Calculations on AgRuO3 in R-3c with r²SCAN yield a density of 6.71 g/cm³, an energy above competing phases of -18 meV/atom and a cohesive energy of 4.34 eV/atom.
Calculations on CaMnO2 in Fd-3m with r²SCAN yield a largest atomic moment of 4.25 μB, a magnetisation of 0.00 T and a lead of parallel spins over the best other order of -22 meV per magnetic atom.
With isotropic Eliashberg theory in PBEsol, we obtain for YThFe4Ge4 in P4/mmm a superconducting temperature by isotropic Eliashberg theory of 0.0 K.
Calculations on CsAlTiO4 in F-43m with r²SCAN yield a magnetic moment of 0.00 μB/atom.
Calculations on NaCaAs in Pnma with r²SCAN+rVV10 yield a bulk modulus of 29 GPa.
Calculations on KSnP in P-3m1 with r²SCAN+rVV10 yield a density of 3.59 g/cm³, an energy above competing phases of 25 meV/atom and a cohesive energy of 3.09 eV/atom.
With r²SCAN, we obtain for YPt4Cd in F-43m a formation energy of -0.88 eV/atom.
With r²SCAN, we obtain for (H3O)CoCl3 in R3c a density of 2.75 g/cm³, an energy above competing phases of 39 meV/atom and a cohesive energy of 3.23 eV/atom.
With r²SCAN, we obtain for α′-Ag3In a density of 9.92 g/cm³, an energy above competing phases of 13 meV/atom, a cohesive energy of 2.79 eV/atom and a states at Fermi level of 0.29 per eV per atom.
Calculations on Cs2PdI4 in I4/mmm with r²SCAN yield a volume of 52.0 Å³/atom.
In the lab, Mn3ZnC (Pm-3m) shows a saturation moment per atom of 0.942 μB (cubic perovskite, ferromagnetic cubic phase, extrapolated from 231 K). Calculations on antiperovskite Mn3ZnC with PBE yield a magnetic moment of 1.39 μB/atom.
With r²SCAN, we obtain for NbS in P-6m2 a formation energy of -1.07 eV/atom.